## In7Sn5 in Pmm2, orthorhombic, Al_Sn center (next to 6 In and 6 Sn), 20% Al substitution
HSE06 results
remark: doubtful
D(E) averaged from about 0.4 eV below to about 0.4 eV above EF: 0.405 states/eV per atom

## Ca6Pt5Au in Immm, orthorhombic
MACE-MPA-0 (machine-learned potential) results
cell volume per atom: 21.6 Å^3/atom

## Ni3ZnAl2 in P4/mmm, tetragonal
LDA results
D(E) averaged from about 0.2 eV below to about 0.2 eV above EF: 0.462 states/eV per atom

## CaNi4Ga8 in C2/m, monoclinic
LDA results
D(E) averaged from about 0.4 eV below to about 0.4 eV above EF: 0.376 states/eV per atom

## TaSn3S2Se6 in P3m1, trigonal, neutral V_S center (next to 3 Ta), 36-atom supercell
optB86b-vdW results
D(E) averaged from about 0.4 eV below to about 0.4 eV above EF: 0.218 states/eV per atom

## Ti2WSi2 in P4/mbm, tetragonal
PBEsol results
E_form: -0.74 eV/atom

## Ta3W in R-3m, neutral H interstitial, 32-atom cell, W-rich
MACE-MPA-0 (machine-learned potential) results
defect formation energy: -0.29 eV

## Ca3FeN3 in Cmcm, orthorhombic
PBEsol results
cell volume per atom: 14.7 Å^3/atom

## Nb2O5 in P-1, triclinic, Co_Nb center, 1/8 substitution
r²SCAN results
energy of substitution: 9.08 eV

## Ba4LiAg3Cu4As8 in I-42m
r²SCAN+SOC results
remark: doubtful: it includes the strain energy of another functional's geometry
E_form: -0.67 eV/atom

## Nb2RhAl3 in P63/mmc
MS1 results
E_form: -0.66 eV/atom

## ZrGe in Pnma, Al substituting for Ge, 1 in 16
HSE06 results
energy of substitution: 0.37 eV